Calculated properties

## GaHfS [P4/nmm]
r2SCAN results
states at the Fermi level: 0.36 per eV per atom

## monoclinic Co4RhPt3 intermetallic [C2/m, #12]
r2SCAN results
states at the Fermi level: 0.68 per eV per atom

## CaAg3 [P63/mmc]
r2SCAN results
states at the Fermi level: 0.34 per eV per atom

## SbAs [R-3m]
r2SCAN+rVV10 results
states at the Fermi level: 0.069 per eV per atom

## ScAgGa2 [P4/mmm]
r2SCAN results
states at the Fermi level: 0.46 per eV per atom

## tetragonal Sr5ZnGa4 intermetallic [P4/mmm, #123]
r2SCAN results
states at the Fermi level: 0.55 per eV per atom

## orthorhombic platinum indium germanide Pt3In2Ge [Cmcm, #63]
r2SCAN results
states at the Fermi level: 0.32 per eV per atom

## orthorhombic CaPd6Au5 intermetallic [Immm, #71]
r2SCAN results
states at the Fermi level: 0.31 per eV per atom

## tetragonal VFe5 intermetallic [P4/mmm, #123]
r2SCAN results
states at the Fermi level: 0.50 per eV per atom

## orthorhombic La4Ni3Sn intermetallic [Pmm2, #25]
r2SCAN results
states at the Fermi level: 0.81 per eV per atom

## K3Fe5F15 [Pbam]
r2SCAN+U results
states at the Fermi level: 0.35 per eV per atom

## rhombohedral lanthanum bismuth bromide La7BiBr12 [R-3m, #166]
r2SCAN+rVV10 results
states at the Fermi level: 0.25 per eV per atom